First-principles data

[RPBE] grain-boundary diffusion of Zr along the Σ11 (113)[11̄0] symmetric tilt boundary of fcc Al (remark: the same calculation in r2SCAN missed its lab check): E_a along [11̄0], with any defect formation energy included = 1.40 eV, E_a along [332̄], with any defect formation energy included = 1.90 eV, activation energy in the easiest direction minus the bulk value = -0.37 eV, segregation-corrected activation energy difference, Q_gb + E_seg − Q_bulk (easiest direction) = -0.70 eV
[DFT (PBEsol)] ruthenium diffusion along the Σ5 (310)[001] symmetric tilt grain boundary in fcc copper (remark: the same calculation in r2SCAN missed its lab check): E_a along [001], with any defect formation energy included = 1.36 eV
[RPBE] B diffusion along the Σ9 (221)[1-10] symmetric tilt grain boundary in bcc Mo (remark: the same calculation in r2SCAN missed its lab check): E_a along [11̄0], with any defect formation energy included = 1.38 eV, E_a along [114̄], with any defect formation energy included = 2.02 eV, activation energy in the easiest direction minus the bulk value = 0.18 eV, segregation-corrected activation energy difference, Q_gb + E_seg − Q_bulk (easiest direction) = -2.42 eV
[RPBE+D4] Mo self-diffusion along the coincidence interface of Mo(110) with two sheets of graphene, matched at 16:22 surface cells, rotated by 6.2°, graphene strained by -0.1% and -2.6% (remark: the same calculation in r2SCAN missed its lab check; an idealized interface; its electronic state is unsure; its dispersion energy is unsure): E_a along [1̄11], with any defect formation energy included = 3.07 eV, E_a along [11̄2], with any defect formation energy included = 3.07 eV, activation energy in the easiest direction minus the bulk value = -1.48 eV
[RPBE] volume diffusion of F in fcc Ir (remark: the same calculation in r2SCAN missed its lab check): activation energy for diffusion (including any defect formation energy) = 2.81 eV
[DFT (PBEsol)] C diffusion along the coincidence interface of Mo(110) with Si-terminated 3C-SiC(111), coincidence-site match of 6:5 surface cells, θ = 19.5°, SiC strain 2.3%, 0.2% (remark: the same calculation in r2SCAN missed its lab check; an idealized interface): E_a along [1̄11], with any defect formation energy included = 1.22 eV, E_a along [11̄2], with any defect formation energy included = 1.87 eV, activation energy in the easiest direction minus the bulk value = -0.12 eV, segregation-corrected activation energy difference, Q_gb + E_seg − Q_bulk (easiest direction) = -1.67 eV
[DFT (PBEsol)] boundary diffusion of P along the Σ5 (001) TGB in face-centered cubic Rh (remark: the same calculation in r2SCAN missed its lab check): E_a along [310], with any defect formation energy included = 1.28 eV, activation energy in the easiest direction minus the bulk value = -1.23 eV, segregation-corrected activation energy difference, Q_gb + E_seg − Q_bulk (easiest direction) = -2.42 eV
[DFT (PBEsol)] Hf diffusion along the coincidence interface of Ir(111) with Ti-terminated TiN(111), matched at 16:13 surface cells, rotated by 13.9°, TiN strained by 0.8% and 0.8% (remark: the same calculation in r2SCAN missed its lab check; an idealized interface; metastable, as the host can rebuild around the defect): E_a along [1̄01], with any defect formation energy included = 3.98 eV, E_a along [12̄1], with any defect formation energy included = 3.98 eV, activation energy in the easiest direction minus the bulk value = -0.55 eV, segregation-corrected activation energy difference, Q_gb + E_seg − Q_bulk (easiest direction) = -0.55 eV